DFT results

When monoclinic TbMo2SbO9 (space group C2/c) is calculated with r2SCAN meta-GGA, the density is 5.02 g/cm³ and the energy above competing phases is -13 meV/atom.
When orthorhombic La4N2S3 (space group Pnnm) is calculated with r2SCAN meta-GGA, the shear modulus is 31 GPa and the Young's modulus is 78 GPa.
When tetragonal RbNaNi2Rh2AlSi3 (space group P4mm) is calculated with r2SCAN+rVV10, the volume is 18.2 Å³/atom.
We ran derived from HSE06, and from the study of a defect (r2SCAN, against HSE06's band edges) on the Al_Ti defect in orthorhombic CaTi2O5 (space group Pbam) and found that its distance of the dopant's acceptor level from the nearer band edge is 1.30 eV.
We ran r2SCAN meta-GGA on tetragonal Pd5Hg2In4 (space group I4/mmm) and found that its volume is 18.0 Å³/atom.
When hexagonal FePd2 (space group P63/mmc) is calculated with r2SCAN meta-GGA, the computed band gap is 0.00 eV.
We ran r2SCAN+rVV10 on monoclinic Al2SbAsO8 (space group P2) and found that its volume is 9.3 Å³/atom.
We ran HSEsol on monoclinic Cu16Zn8Sn7AsPTe7Se24 (space group Cm) and found that its energy of formation is -0.43 eV/atom.